compound	symmetry	case	method	volume [Å³/atom]
Pb3ZrTi2O9 (lead zirconium titanium oxide)	P4mm, #99	-	DFT (PBEsol)	13.1
ordered Ga0.5Al0.5P	P3m1, #156	at 8 GPa	DFT-LDA	18.6